First-principles data

Task: estimate the GGA-PBE result for TaSbO5 (P2/m) (+1.6% biaxial strain in the (001) plane).
Answer: maximum first-shell bond length around oxygen 2.222 Å and strain component in the direction normal to (001) -1.347 %

Q: What does r²SCAN give for LiBiTeO6 (Imma) (+1% biaxial strain in the (001) plane)?
A: The maximum first-shell bond length around oxygen is 2.104 Å and the strain component in the direction normal to (001) is -0.755 %.

Q: What does GGA-PBE give for Ta2O5 (Cmmm) (+2% biaxial strain in the (100) plane)?
A: The maximum first-shell bond length around oxygen is 2.276 Å and the strain component in the direction normal to (100) is -1.349 %.

Q: What does GGA-PBEsol give for orthorhombic perovskite SrZrO3 (Pnma)?
A: The maximum first-shell bond length around oxygen is 2.097 Å.

Task: estimate the GGA-PBE result for WRuO4 (Cmmm).
Answer: maximum first-shell bond length around oxygen 2.040 Å

Q: What does GGA-PBE give for W2TeO9 (Cmmm)?
A: The maximum first-shell bond length around oxygen is 1.929 Å.

Q: What does GGA-PBE give for Pb3Zr2TiO9 (Amm2) (at 2 GPa)?
A: The maximum first-shell bond length around oxygen is 2.162 Å and the ΔV/V is -1.757 %.

Q: What does GGA-PBEsol give for Ba2SrTi3O9 (Amm2) (-1% biaxial strain in the (001) plane)?
A: The maximum first-shell bond length around oxygen is 2.107 Å and the strain component in the direction normal to (001) is 0.619 %.